Computed values

Ca-Zr co-doped wurtzite GaN with 12.5% Ca and 12.5% Zr on the cation sites, stress-free, one quasi-random Ga36Ca6Zr6N48 cell / HSE (remark: not checked against measurements) / k_t² 6.3 %
(0001) face of beta-Si3N4 carrying 6.0 NH2 sites and 6.0 NH sites per nm², band of the N-H stretch of hydrogen-bonded NH bonded to two Si (the higher in wavenumber of 2 such; one mode per cell) at the reacting site after the step N-H* + SiH2I2 → N-SiH2I* + HI, 1.5 nm² cell / r²SCAN+rVV10 (remark: not checked against measurements; the product may have lower forms) / out-of-plane IR intensity per cell 20 km/mol
monoclinic HfO2(-111) hydroxylated to 2.3 bridged and 2.3 terminal OH groups/nm², Cl atom (bonded to Hf of the surface) of reacted SiCl2 (split into ClSi (on Hf and O) and Cl (on Hf)), coverage 0.76 per nm² / r²SCAN ΔSCF on r²SCAN+rVV10 geometries (remark: its lab check passed, but had no case like this; other products may be lower) / binding energy Eb of the chlorine 2p3/2 level with respect to the vacuum level of the surface without adsorbates (calibrated to one measured line) 202.86 eV
gaseous BCl(NH2), name: amidochloroboron / ωB97X-D3(BJ) / B–Cl distance 1.752 Å / B–N distance 1.382 Å / Cl–B–N angle 124 degrees